Simulation summary

With RPBE on r²SCAN geometries, we obtain for Ru on Pd's site in Pd2Si (P-62m) (the lowest of the inequivalent sites, rich limits set by the pure elements or spontaneous vacancies, ignoring other compounds) (remark: not checked against measurements) a solution energy of Ru under Pd-rich conditions, relative to bulk Ru of 0.73 eV and a solution energy of Ru under Si-rich conditions, relative to bulk Ru of -0.27 eV.